Within PBE0-D3(BJ), the gas-phase reaction WF2 → WF + F (remark: spin-orbit coupling is treated only roughly; a ground state's spin is unsure) is found to have a d_reactant(W-F), leaving ligand of 1.815 angstrom, a total Wiberg-Mayer bond order to the leaving ligand of 0.93, a relaxed bond stiffness (inverse compliance) of the bond being cleaved of 552 N/m, a Bader fragment charge of the leaving ligand before dissociation of -0.66 e and an unrelaxed electronic dissociation energy of 563 kJ/mol.